Simulation summary

aqueous [MnCl4]²⁻, tetrahedral, sextet by ωB97M-V/SMD//B3LYP-D4 with 12 explicit outer waters → sum of IAO charges on the outer-shell water molecules -0.41 e
[SnCl2(OH)2(H2O)2] (solvent: water), singlet octahedral complex by ωB97M-V/SMD//B3LYP-D4 with 12 explicit outer waters → sum of IAO charges on the outer-shell water molecules 0.20 e
aqueous species Ru(C6H5O)(H2O)5²⁺, octahedral, doublet, ligand bound by 1 phenolic O; ligand, in any protonation state: phenolate by ωB97M-V/SMD//B3LYP-D4 with 12 explicit outer waters → sum of IAO charges on the outer-shell water molecules 0.69 e
aqueous [ZrF6]²⁻, octahedral, singlet by ωB97M-V/SMD//B3LYP-D4 with 12 explicit outer waters → sum of IAO charges on the outer-shell water molecules -0.41 e
[Ag(HSO4)(H2O)3] (solvent: water), roughly tetrahedral, singlet, ligand bound by 1 sulfuryl O, protonated at sulfuryl O; ligand, in any protonation state: sulfate by ωB97M-V/SMD//B3LYP-D4 with 12 explicit outer waters → sum of IAO charges on the outer-shell water molecules 0.17 e
[Co(C2H4NO2)(OH)(H2O)3] (solvent: water), octahedral, quartet, ligand bound by 1 amine N and 1 carboxyl O; ligand, in any protonation state: glycinate by ωB97M-V/SMD//B3LYP-D4 with 12 explicit outer waters → sum of IAO charges on the outer-shell water molecules -0.04 e
[Sn(HO2)2(OH)4]2- in aqueous media, octahedral, singlet, ligand bound by 2 O, protonated at O ×2; ligand, in any protonation state: peroxide by ωB97M-V/SMD//B3LYP-D4 with 12 explicit outer waters → sum of IAO charges on the outer-shell water molecules -0.56 e
aqueous [Ti(C2H7O7P2)(OH)(H2O)3]²⁺, octahedral, singlet, ligand bound by 2 phosphoryl O, protonated at alcohol O and phosphoryl O ×3; ligand, in any protonation state: 1-hydroxyethane-1,1-diphosphonate by ωB97M-V/SMD//B3LYP-D4 with 12 explicit outer waters → sum of IAO charges on the outer-shell water molecules 0.97 e
[Cu(C3H4N2)(OH)(H2O)3]+ (solvent: water), square pyramidal, doublet, ligand bound by 1 ring N, protonated at ring N; ligand, in any protonation state: pyrazole by ωB97M-V/SMD//B3LYP-D4 with 12 explicit outer waters → sum of IAO charges on the outer-shell water molecules 0.18 e
[Mn(HO2)2(H2O)4] (solvent: water), octahedral, sextet, ligand bound by 2 O, protonated at O ×2; ligand, in any protonation state: peroxide by ωB97M-V/SMD//B3LYP-D4 with 12 explicit outer waters → sum of IAO charges on the outer-shell water molecules 0.01 e
[AlCl(OH)(H2O)4]+ (solvent: water), singlet octahedral complex by ωB97M-V/SMD//B3LYP-D4 with 12 explicit outer waters → sum of IAO charges on the outer-shell water molecules 0.41 e
aqueous species Pd(C3H4N2)(H2O)3²⁺, square planar, singlet, ligand bound by 1 ring N, protonated at ring N; ligand, in any protonation state: pyrazole by ωB97M-V/SMD//B3LYP-D4 with 12 explicit outer waters → sum of IAO charges on the outer-shell water molecules 0.55 e